formula  symmetry  case  functional  remark  result
ordered Hf0.5Zr0.5O2  Pc  pair made of a La dopant on a Zr site and a W dopant on a Hf site (LaZr–WHf), polar orthorhombic phase, Hf and Zr in alternate (001) planes, charge -3, spin 1, about C1 symmetry, nucleus: O with 1 Hf at 2.06 Å, 1 W at 2.11 Å, 1 Zr at 2.12 Å and 1 La at 2.65 Å, 2.11 Å from the atom with the most spin  PBEsol on HSE06 geometries  -  ¹⁷O A_iso 1.62 MHz; ¹⁷O anisotropic hfi parameter (A∥ − a)/2 2.51 MHz; ¹⁷O CQ -2.41 MHz; site spin magnetisation (Voronoi-cell integration) 0.086 electrons
c-indium(III) oxide  -  pair made of a Hf dopant on an In site and the O self-interstitial (Hf_In–O_i), charge -1, C1 symmetry, local vibrational mode: the 2nd highest of 5  r²SCAN  its lab check passed, but had no case like this  harmonic wavenumber ν̃ 690 cm^-1; harmonic frequency calculated in the 80-atom host supercell with one k-point 714 cm^-1; harmonic wavenumber after ¹⁶O → ¹⁸O isotopic substitution of the defect's oxygen 684 cm^-1